Computed values

With DFT (r2SCAN), we obtain for V_O + 2 F near the m-HfO2(001)/a-SiO2 interface (0.6 Å into the a-SiO2 from interface 1) (remark: one site in one model; a metastable level in HSE06; the same calculation in HSE06 missed its lab check) a +1/0 transition energy with respect to the valence-band top of monoclinic HfO2 of 0.25 eV and a -1/-2 transition energy with respect to the valence-band top of monoclinic HfO2 of 4.26 eV.